| Crystal | Space group | Functional | Shear modulus μ [GPa] | Modulus of elasticity [GPa] |
|---|---|---|---|---|
| V<sub>2</sub>Cu<sub>3</sub>Sb<sub>4</sub> | P6<sub>3</sub>/mmc | r²SCAN | 54 | 136 |
| HfHS | R-3m | r2SCAN+rVV10 | 34 | 85 |
| Zr<sub>5</sub>CuBi<sub>3</sub> | P6<sub>3</sub>/mcm | r2SCAN+rVV10 | 66 | 167 |
| ordered YTe<sub>0.5</sub>Se<sub>0.5</sub> | R3m | r²SCAN | 42 | 107 |
| CaAl<sub>2</sub>S<sub>4</sub> | Fddd | r²SCAN | 27 | 68 |
| Na2MnCr2O6 | Cmcm | r2SCAN+U | 62 | 156 |
| CaNdBi | I4/mmm | r2SCAN+rVV10 | 26 | 65 |
| MgMoO<sub>4</sub> | P-1 | r²SCAN | 46 | 123 |
| Mg<sub>2</sub>Fe<sub>2</sub>ZrTi(PO<sub>4</sub>)<sub>6</sub> | R3 | r2SCAN+U | 60 | 155 |
| ScPt<sub>2</sub>Si | Pnma | r²SCAN | 68 | 181 |
| Ir2SnSb | Pmc21 | r2SCAN+rVV10 | 67 | 177 |
| Mo12GeSi3 | Pmmm | r²SCAN | 138 | 352 |
| Al4SnSb2Te | I-42m | r2SCAN+rVV10 | 29 | 74 |
| LuB<sub>12</sub> | Fm-3m | r²SCAN | 210 | 481 |
| Ag2CdSiS4 | Pc | r²SCAN | 16 | 44 |
| CoWTeO<sub>6</sub> | P2<sub>1</sub>2<sub>1</sub>2 | r2SCAN+U+rVV10 | 35 | 91 |
| CrP<sub>3</sub>O<sub>9</sub> | P-6c2 | r2SCAN+U | 22 | 59 |
| Ni<sub>7</sub>Ge | Fm-3m | r²SCAN | 95 | 247 |
| Hf<sub>5</sub>Si<sub>3</sub>N | P6<sub>3</sub>/mcm | r²SCAN | 121 | 295 |
| MgGa<sub>2</sub>GeN<sub>4</sub> | I-42m | DFT-LDA | 98 | 250 |
| Rb2TeSe4 | C2/m | r²SCAN | 10 | 25 |
| Ti<sub>3</sub>Sn<sub>7</sub>O<sub>20</sub> | Cmmm | r²SCAN | 103 | 267 |
| Lu5In4 | P63/mcm | r2SCAN+rVV10 | 39 | 98 |
| Lu<sub>2</sub>FeC<sub>4</sub> | Ibam | r2SCAN+rVV10 | 77 | 201 |